Calculated properties

When monoclinic Ga4In3AlSb8 (space group Cm) is calculated with PBEsol, the crystal density is 5.454 g/cm^3, the average nearest-neighbor distance ⟨dNN⟩ is 2.684 Å, the lattice parameter a is 14.59 Å, the unit-cell parameter b is 8.844 Å, the lattice parameter c is 10.58 Å and the cell angle beta (conventional cell) is 133.6 °.